Simulation summary

Formula & Space group & Theory & Result \\
\hline
Ca2Mg3Ga & Cm & DFT (r2SCAN) & resistivity–mean free path product along the worst axis 34.6 ×10⁻¹⁶ Ω m² \\
La6GeP2Te3 & C2/m & r²SCAN+rVV10 & resistivity–mean free path product along the worst axis 36.4 ×10⁻¹⁶ Ω m² \\
ZnAgTi$_{2}$ & No. 123 & DFT (r2SCAN) & resistivity–mean free path product along the worst axis 20.4 ×10⁻¹⁶ Ω m² \\
In$_{2}$Pd$_{3}$Mg$_{2}$ & No. 166 & DFT (r2SCAN) & resistivity–mean free path product along the worst axis 26.6 ×10⁻¹⁶ Ω m² \\
PtNiGeO$_{6}$ & No. 163 & r²SCAN+U & resistivity–mean free path product along the worst axis 48.8 ×10⁻¹⁶ Ω m²; spin polarisation of the current -100 % \\
Zn$_{2}$Mg$_{3}$Sr & No. 191 & DFT (r2SCAN) & resistivity–mean free path product along the worst axis 19.6 ×10⁻¹⁶ Ω m² \\
ScPd2Al4 & Pnma & DFT (r2SCAN) & resistivity–mean free path product along the worst axis 47.4 ×10⁻¹⁶ Ω m² \\
Sc3NiPd & P21/m & DFT (r2SCAN) & resistivity–mean free path product along the worst axis 29.7 ×10⁻¹⁶ Ω m² \\
Ga$_{8}$Pd$_{3}$Sr$_{3}$ & No. 71 & DFT (r2SCAN) & resistivity–mean free path product along the worst axis 32.3 ×10⁻¹⁶ Ω m² \\
Mg6RhAg & I4/mmm & DFT (r2SCAN) & resistivity–mean free path product along the worst axis 24.2 ×10⁻¹⁶ Ω m² \\
InPd$_{3}$La$_{2}$Si$_{4}$ & No. 115 & DFT (r2SCAN) & resistivity–mean free path product along the worst axis 51.8 ×10⁻¹⁶ Ω m² \\
Ca$_{6}$As$_{2}$ON & No. 123 & DFT (r2SCAN) & resistivity–mean free path product along the worst axis 44.4 ×10⁻¹⁶ Ω m² \\
Ag$_{2}$CoY$_{5}$ & No. 55 & DFT (r2SCAN) & resistivity–mean free path product along the worst axis 52.6 ×10⁻¹⁶ Ω m² \\
nickel(II) telluride & No. 160 & DFT (r2SCAN) & resistivity–mean free path product along the worst axis 26.8 ×10⁻¹⁶ Ω m² \\
Zr5Pt & Cm & DFT (r2SCAN) & resistivity–mean free path product along the worst axis 21.5 ×10⁻¹⁶ Ω m² \\
MgZn2Al2 & I4/mmm & DFT (r2SCAN) & resistivity–mean free path product along the worst axis 29.0 ×10⁻¹⁶ Ω m² \\